Simulation summary

formula  symmetry  case  theory  E_surf [J/m²]
Ti5Co3Al2  P4/mmm  (110) surface, 8.1 Å film  PET-OMat-S (machine-learned potential)  1.64
O2RbSc  I-42d  (110) surface, 10.5 Å film  PBEsol  0.98
Cd3STe2  Imm2  (100) surface, 11.1 Å film  PBEsol  0.29
rubidium aluminate  I-42d  (110) surface, 7.9 Å film  r2SCAN+D3(BJ)-ATM  1.39